First-principles data

A 2D slab of ordered MoS0.5Se1.5 (+0.8% biaxial strain in its plane) was studied in optB86b-vdW (remark: doubtful), where its VBM depth below vacuum equals 5.9 eV.
Within MACE-MPA-0 (machine-learned potential), BaNbO2S (P4/mmm, tetragonal) is found to have a lowest optical phonon frequency at Γ (imaginary shown as negative) of -94.00 cm^-1.